NaRh4SbAs2 (P4/mmm); r2SCAN meta-GGA; shear elastic modulus 54 GPa; E-modulus 140 GPa
monoclinic CeOF2 (P21/c, No. 14), spin-restricted; r2SCAN meta-GGA; shear elastic modulus 46.3 GPa; E-modulus 125 GPa